Computed values

| crystal | space group | theory | atomic volume [Å³ per atom] |
|---|---|---|---|
| HfNbFe3Al | R3m | r2SCAN | 14.3 |